First-principles data

| Formula | Symmetry | System | Theory | Shortest phosphorus-copper distance [angstrom] | P off-site displacement [angstrom] |
|---|---|---|---|---|---|
| Cu | Fm-3m, no. 225 | Mn-P complex formed by replacing two Cu atoms with one Mn and one P, 4.41 Å pair in a 108-site cell, parent sites 4.37 Å apart, 2 host atoms common to both first shells | r2SCAN meta-GGA | 2.52 | 0.02 |